Simulation summary

a photovoltaic cell's simulation (drift-diffusion, with r²SCANh's gap and AMSET on r²SCAN's bands) run on TlCu12In6Al5S24 [C2], light: sun, lifetime: 1, gap: own, bands: semilocal finished: power conversion efficiency (PCE) under sunlight = 17.6 %, V_oc under sunlight = 0.83 V, short-circuit responsivity under the solar spectrum = 269 mA/W, fill factor under solar illumination = 79 %